compound  case  functional  remark  harmonic freq. (intensity-weighted avg.) [cm⁻¹]
α-cristobalite SiO2(101) with 4.9 single silanols per nm²  band of the antisymmetric deformation of CH3 bonded to O (6 modes per cell) at the reacting site before the step O-Hf(OMe)3* → O-HfH(OMe)2* + H2C=O (earlier: Hf(OMe)4 monomer binds at O-H and loses OMe as MeOH), 1.6 nm² cell  DFT-PBEsol  such values missed their lab check in r2SCAN+rVV10  1423